- zinc-blende SiGe (space group F-43m), P on Si's site next to interstitial H, an ordered alloy, charge +1, spin 1/2, about C3v symmetry, nucleus: Ge with 4 Si at 2.39 to 2.40 Å, 8.27 Å from the atom with the most spin, mean of 3 alike: DD-PBE0 on HSE06 geometries (remark: this charge is never the stable one; the isotropic part lacks core polarization) ⁷³Ge Fermi contact hyperfine interaction -6.68 MHz, ⁷³Ge dipolar hyperfine constant T (A∥ = a_iso + 2T) -0.26 MHz
- argutite (GeO2), oxygen–germanium divacancy, charge -1, spin 1/2, about Cs symmetry, nucleus: Ge with 6 O at 1.87 to 1.90 Å, 1.9 Å from the atom with the most spin: DD-PBE0 on HSE06 geometries (remark: the isotropic part lacks core polarization) ⁷³Ge Fermi contact hyperfine interaction 11.5 MHz, ⁷³Ge dipolar hyperfine constant T (A∥ = a_iso + 2T) 0.28 MHz